Computed values

surface reaction CH3C* → CH2C* + H* on the Al-terminated γ-TiAl(110) surface
functional: harmonic transition-state theory on RPBE//rev-vdW-DF2
log10 of the forward rate coefficient in s⁻¹ at 200 °C: 2.7
log10 of the forward rate coefficient in s⁻¹ at 300 °C: 4.3
log10 of the forward rate coefficient in s⁻¹ at 400 °C: 5.5
log10(k_rev/s⁻¹) at 300 °C, per site at unit coverages: 5.0

isolated neutral Mn–I atom pair, lowest-energy electronic solution found, vs. two non-interacting atoms
functional: scalar-relativistic r²SCAN
remark: not checked against measurements
interatomic potential at 0.3 Å: 8315.4 eV
interatomic potential at 0.35 Å: 5623.6 eV
interatomic potential at 0.4 Å: 3949.9 eV
interatomic potential at 0.45 Å: 2853.0 eV
interatomic potential at 0.5 Å: 2064.4 eV
interatomic potential at 0.6 Å: 1111.2 eV